First-principles data

Compound, Symmetry, System, Functional, Surface energy [J/m2]
ScMgTl, Cmmm, (010) face, DFT (r2SCAN), 0.78
Heusler YAu₂In, Fm3̄m, (110) face, DFT (r2SCAN), 1.03
NbOs₂Ir, P4/mmm, (101) face, DFT (r2SCAN), 3.13
Y₂RhPd, Fm3̄m, (110) face, DFT (r2SCAN), 1.17
ZrMoSi, Pnma, (001) face, DFT (r2SCAN), 2.53
LaMgAl, Imma, (103) face, DFT (r2SCAN), 1.03
ZrNCl, R3̄m, (0001) face, r2SCAN+rVV10, 0.12
La3InB, Pm-3m, (221) surface, DFT (r2SCAN), 0.80
Nb₄Al, I4/mmm, (105) face, DFT (r2SCAN), 2.19
La₃Ga, Pm3̄m, (110) face, DFT (r2SCAN), 0.78
VRe₃, Pm3̄n, "(100) face, another cut", DFT (r2SCAN), 3.06
CeIr₂B₂C, I4/mmm, (112) face, DFT (r2SCAN), 1.80